First-principles data

monoclinic AsGa8N2P3Sb2 (space group C2) / r2SCANh / photon energy at which the absorption coefficient reaches 10 μm⁻¹: 2.555 eV / 589 nm reflectivity: 33.73 % / real part of the complex refractive index at 589 nm: 3.766 / k (589 nm): 0.135 / real part of the complex refractive index at 193 nm: 1.895 / k (193 nm): 2.576
orthorhombic BVO (space group Cmcm) / DFT-PBEsol / photon energy at which the absorption coefficient reaches 10 μm⁻¹: 2.651 eV / 589 nm reflectivity: 20.98 % / real part of the complex refractive index at 589 nm: 2.690 / k (589 nm): 0.006 / real part of the complex refractive index at 193 nm: 1.966; vs experiment: BiVO4 (phase not stated): refractive index 2.45 (at 670 nm, mean index)
monoclinic CuLi2S4Sb (space group Pc), under biaxial strain of -1% in the (001) plane / Hartree-Fock / photon energy at which the absorption coefficient reaches 10 μm⁻¹: 9.055 eV / 589 nm reflectivity: 8.656 % / real part of the complex refractive index at 589 nm: 1.834 / k (589 nm): 0.000 / real part of the complex refractive index at 193 nm: 2.012 / k (193 nm): 0.000
tetragonal perovskite strontium stannate / rMS-RPBEl / photon energy at which the absorption coefficient reaches 10 μm⁻¹: 3.814 eV / 589 nm reflectivity: 12.52 % / real part of the complex refractive index at 589 nm: 2.095 / k (589 nm): 0.000 / real part of the complex refractive index at 193 nm: 2.452 / k (193 nm): 0.432
CsInBiH (space group P3m1), +2% biaxial strain in the (0001) plane, other dimensions held / DFT-r2SCAN / photon energy at which the absorption coefficient reaches 10 μm⁻¹: 1.490 eV / 589 nm reflectivity: 32.18 % / real part of the complex refractive index at 589 nm: 3.375 / k (589 nm): 0.874 / real part of the complex refractive index at 193 nm: 0.726 / k (193 nm): 1.629
trigonal Be7HgS5Se3 (space group P3m1) / DD-r2SCANH / photon energy at which the absorption coefficient reaches 10 μm⁻¹: 4.950 eV / 589 nm reflectivity: 16.85 % / real part of the complex refractive index at 589 nm: 2.393 / k (589 nm): 0.000 / real part of the complex refractive index at 193 nm: 3.151 / k (193 nm): 0.574
orthorhombic BaO7Sc4 (space group Pmn2_1), cell parameters taken from BaGa4O7 / DFT-r2SCAN / photon energy at which the absorption coefficient reaches 10 μm⁻¹: 5.213 eV / 589 nm reflectivity: 11.60 % / real part of the complex refractive index at 589 nm: 2.033 / k (589 nm): 0.000 / real part of the complex refractive index at 193 nm: 2.824 / k (193 nm): 0.848
cubic Cu3LiTe4Zr (space group P-43m), +1.2% [001]/[110] shear strain / DFT-HSE06 / photon energy at which the absorption coefficient reaches 10 μm⁻¹: 2.873 eV / 589 nm reflectivity: 24.84 % / real part of the complex refractive index at 589 nm: 2.987 / k (589 nm): 0.000 / real part of the complex refractive index at 193 nm: 2.087 / k (193 nm): 1.663
tetragonal Cl4I2Rb2Sn (space group I4/mmm) / evGW0@r2SCAN / photon energy at which the absorption coefficient reaches 10 μm⁻¹: 5.088 eV / 589 nm reflectivity: 7.360 % / real part of the complex refractive index at 589 nm: 1.745 / k (589 nm): 0.000 / real part of the complex refractive index at 193 nm: 1.832 / k (193 nm): 0.088
Sc2Al3InN6 (space group P1) / DFT-HSE06 / photon energy at which the absorption coefficient reaches 10 μm⁻¹: 4.613 eV / 589 nm reflectivity: 17.16 % / real part of the complex refractive index at 589 nm: 2.414 / k (589 nm): 0.000 / real part of the complex refractive index at 193 nm: 2.883 / k (193 nm): 1.803
Rb2KYF6 (space group Fm-3m) / B3LYP / photon energy at which the absorption coefficient reaches 10 μm⁻¹: 9.529 eV / 589 nm reflectivity: 2.766 % / real part of the complex refractive index at 589 nm: 1.399 / k (589 nm): 0.000 / real part of the complex refractive index at 193 nm: 1.469 / k (193 nm): 0.000
Co2CrGaO6 (space group R3) / DFT-PBEsol / photon energy at which the absorption coefficient reaches 10 μm⁻¹: 0.672 eV / 589 nm reflectivity: 40.84 % / real part of the complex refractive index at 589 nm: 2.115 / k (589 nm): 2.144 / real part of the complex refractive index at 193 nm: 1.802 / k (193 nm): 1.408
monoclinic As3F3In2Sc2 (space group C2) / DFT-PBEsol / photon energy at which the absorption coefficient reaches 10 μm⁻¹: 1.261 eV / 589 nm reflectivity: 41.44 % / real part of the complex refractive index at 589 nm: 3.679 / k (589 nm): 1.798 / real part of the complex refractive index at 193 nm: 1.258 / k (193 nm): 1.588
Mg2PN3 (space group Cmc21), +0.75% uniaxial strain along [001] / N12 / photon energy at which the absorption coefficient reaches 10 μm⁻¹: 5.221 eV / 589 nm reflectivity: 12.71 % / real part of the complex refractive index at 589 nm: 2.108 / k (589 nm): 0.000 / real part of the complex refractive index at 193 nm: 2.706 / k (193 nm): 0.945
monoclinic S4SeTi (space group P2/m), under biaxial strain of -1.2% in the (100) plane / r2SCAN0 / photon energy at which the absorption coefficient reaches 10 μm⁻¹: 2.003 eV / 589 nm reflectivity: 49.10 % / real part of the complex refractive index at 589 nm: 5.543 / k (589 nm): 0.864 / real part of the complex refractive index at 193 nm: 1.472 / k (193 nm): 2.991
Sn3GeO8 (space group Immm) / DFT-HSE06 / photon energy at which the absorption coefficient reaches 10 μm⁻¹: 5.137 eV / 589 nm reflectivity: 9.574 % / real part of the complex refractive index at 589 nm: 1.896 / k (589 nm): 0.000 / real part of the complex refractive index at 193 nm: 2.101 / k (193 nm): 0.255